DFT results

Q: What does PBE+U give for CsRbMn<sub>2</sub>O<sub>3</sub> (cesium rubidium manganese oxide) (Pnma)?
A: The net magnetization is 0.0 μB per atom.

Task: estimate the r²SCAN+rVV10 result for FeBiO<sub>2</sub>S (P4mm) (uniaxial strain ε = +4.5% along [110]).
Answer: net magnetization 0.0 μB per atom